{"formula": "Ac2ScN3", "sg": "C2/c", "xc": "HSE06", "calculated lowest direct bandgap [eV]": 2.65, "calculated E_g^SOC [eV]": 2.54}
{"formula": "Ba4CuAsS3", "sg": "P63/mmc", "xc": "HSE06", "calculated lowest direct bandgap [eV]": 1.71, "calculated E_g^SOC [eV]": 0.99}
{"formula": "NaGaTe2", "sg": "I4/mcm", "xc": "r2SCAN", "calculated lowest direct bandgap [eV]": 0.69, "calculated E_g^SOC [eV]": 0.49}
{"formula": "TlCuSc2O4", "sg": "P-3m1", "xc": "HSEsol", "calculated lowest direct bandgap [eV]": 0.83, "calculated E_g^SOC [eV]": 0.58, "crystal density [g/cm^3]": 6.59, "signed distance to the hull of all other phases (positive above) [meV/atom]": 57}
{"formula": "Bi2O3", "sg": "R-3", "xc": "HSE06", "calculated lowest direct bandgap [eV]": 3.56, "experiment": "Bi2O3 (β, tetragonal, P-421c): band gap = 2.58 eV"}
{"formula": "Cu3Sn2Si3P6", "sg": "I-43m", "xc": "HSE06", "calculated lowest direct bandgap [eV]": 0.53}
{"formula": "Ti6Sn4W3MoO32", "sg": "P1", "xc": "HSE06", "calculated lowest direct bandgap [eV]": 3.63, "calculated E_g^SOC [eV]": 3.56}
{"formula": "PrGaO3", "sg": "R-3c", "xc": "r2SCAN+U", "remark": "4f levels left out", "calculated lowest direct bandgap [eV]": 4.68}
{"formula": "SrNiO3", "sg": "Pnma", "xc": "HSE06", "calculated lowest direct bandgap [eV]": 3.34, "calculated E_g^SOC [eV]": 3.25}
{"formula": "InAlTeO6", "sg": "P-31c", "xc": "HSE06", "calculated lowest direct bandgap [eV]": 4.15, "calculated E_g^SOC [eV]": 4.02}
{"formula": "Ba2SrTi3O9", "sg": "P-1", "xc": "HSE06", "calculated lowest direct bandgap [eV]": 5.73, "calculated E_g^SOC [eV]": 5.73, "crystal density [g/cm^3]": 3.92, "signed distance to the hull of all other phases (positive above) [meV/atom]": 48}
{"formula": "Ba3SnGe3Se", "sg": "Pnma", "xc": "HSE06", "calculated lowest direct bandgap [eV]": 1.49, "calculated E_g^SOC [eV]": 1.27}
{"formula": "CdAl2SiP4", "sg": "I-4", "xc": "HSE06", "calculated lowest direct bandgap [eV]": 2.07, "calculated E_g^SOC [eV]": 2.05}
{"formula": "NaLaTi2O6", "sg": "R32", "xc": "HSE06", "calculated lowest direct bandgap [eV]": 3.73, "crystal density [g/cm^3]": 5.15, "signed distance to the hull of all other phases (positive above) [meV/atom]": 27}
{"formula": "(NH4)3CsSn4Cl12", "sg": "P1", "xc": "HSE06", "calculated lowest direct bandgap [eV]": 3.25, "calculated E_g^SOC [eV]": 3.14}
{"formula": "delafossite PrCuO2", "xc": "HSE06", "remark": "4f levels left out", "calculated lowest direct bandgap [eV]": 3.81, "calculated E_g^SOC [eV]": 3.65}